DFT results

| crystal | theory | result |
|---|---|---|
| Ho (101̄0)/FeS₂ (100) junction | r2SCAN+rVV10 | shortest interatomic distance across the interface 2.55 angstrom; dipole-induced potential shift at the interface -1.23 eV |
| LaPd₃ (111)/SrCaGe (100) junction | r2SCAN+rVV10 | shortest interatomic distance across the interface 2.50 angstrom; dipole-induced potential shift at the interface 1.51 eV |
| CuSe₂ (001)/Cu₃PSe₄ (110) junction | r2SCAN+rVV10 | shortest interatomic distance across the interface 2.37 angstrom; dipole-induced potential shift at the interface 0.421 eV |
| Cr₃C₂ (001)/hexagonal CdSe (101̄0) junction | r2SCAN+rVV10 | shortest interatomic distance across the interface 2.45 angstrom; dipole-induced potential shift at the interface -0.0593 eV |
| Pm-3m ThTe(110) on P63/mmc LiO(11-20) | r2SCAN+rVV10 | shortest interatomic distance across the interface 2.10 angstrom; dipole-induced potential shift at the interface 0.297 eV |
| TiAl₃ (112)/Ta₂O₅ (100) junction | r2SCAN+rVV10 | shortest interatomic distance across the interface 1.88 angstrom; dipole-induced potential shift at the interface -0.255 eV |
| Pm-3m MgAg(110) on P42/nmc ZrO2(101), fit 3 | r2SCAN+rVV10 | shortest interatomic distance across the interface 2.00 angstrom; dipole-induced potential shift at the interface 0.493 eV |
| Al (100)/PbS (100) junction | r2SCAN+rVV10 | shortest interatomic distance across the interface 2.35 angstrom; dipole-induced potential shift at the interface 0.550 eV |
| Al (111)/Ge₂As₂Te₅ (0001) junction | r2SCAN+rVV10 | shortest interatomic distance across the interface 2.87 angstrom; dipole-induced potential shift at the interface -0.296 eV |
| δ-NbN (100)/BaS₃ (001) junction | r2SCAN+rVV10 | shortest interatomic distance across the interface 2.40 angstrom; dipole-induced potential shift at the interface -1.63 eV |
| P63/mmc Hf(0001) on Pbam PbZrO3(100) | r2SCAN+rVV10 | shortest interatomic distance across the interface 2.07 angstrom; dipole-induced potential shift at the interface 1.07 eV |
| Cu (100)/K₃OI (100) junction | r2SCAN+rVV10 | shortest interatomic distance across the interface 1.95 angstrom; dipole-induced potential shift at the interface 3.57 eV |
| Sb₂Te₂Se (0001)/cubic C (111) junction | r2SCAN+rVV10 | shortest interatomic distance across the interface 2.41 angstrom |
| Pm-3m ScAl3(110) on I4/mcm BaTe2(112) | r2SCAN+rVV10 | shortest interatomic distance across the interface 2.70 angstrom; dipole-induced potential shift at the interface 0.0849 eV |
| Pd₂Si (0001)/Bi₂Te₃ (0001) junction | r2SCAN+rVV10 | shortest interatomic distance across the interface 2.70 angstrom; dipole-induced potential shift at the interface 0.263 eV |
| Co₂FeGa (110)/MoO₃ (100) junction | r2SCAN+rVV10 | shortest interatomic distance across the interface 1.93 angstrom; dipole-induced potential shift at the interface -1.83 eV |